First-principles data

crystal  space group  system  experiment  functional  electron affinity χ [eV]
HfSeH2  R-3m, No. 166  free-standing 2D crystal, 3 layers  -  rVV10  4.84
ThNAt  P4/nmm  sheet, 3 layers  -  MS0  2.85
KAg2VO4 (potassium silver vanadium oxide)  I-42m, No. 121  (100) facet, 14.5 Å film  -  r²SCAN+D3(BJ)-ATM  4.07
YbCuBi  P63mc  (10-10) surface, 4.0 Å film  -  r2SCAN meta-GGA  3.42
ordered In0.5Al0.5Se  C2/c, No. 15  (001) facet, 9.8 Å film  -  HISS  3.47
Li6UO6  R-3m  (10-11) surface, 15.5 Å film  -  DFT (PBEsol)  2.55
ordered Ba0.5Sr0.5Te  R3m, No. 160  (11-20) facet, 4.7 Å film  -  DFT (PBEsol)  2.30
SiO2  P2_1/c, No. 14  (001) facet, 4.1 Å film  SiO2 (amorphous): electron affinity 0.9 eV (298 K)  HSE06 hybrid DFT  2.17
ilmenite-type SnTiO3  R-3, No. 148  free-standing 2D crystal, 1 layer  -  HISS  2.74
AgSbTe2  C2/m  (010) surface, 4.3 Å film  -  HSE06 hybrid DFT  3.47
Sn2PtS6 (tin platinum sulfide)  R-3, No. 148  free-standing 2D crystal, 2 layers  -  r²SCAN+D3(BJ)  4.73
CsHO  Pnma, No. 62  (100) facet, 4.4 Å film  -  r2SCAN meta-GGA  0.45
InAl2P2As  -  slab cut parallel to the (100) plane, about 8 Å thick (on the ordered crystal's own axes)  -  TM  4.22
Sc2S2Se  Immm  (100) surface, 7.4 Å film  -  GAM  3.86
ordered Mg0.4Zn0.6Se  I-4m2, No. 119  (100) facet, 4.1 Å film  -  DFT (PBEsol)  3.46
Cs2LiFeCl6 (cesium lithium iron chloride)  -  slab cut parallel to the (110) plane, about 14 Å thick, with F for the outermost Cl  -  HISS  4.24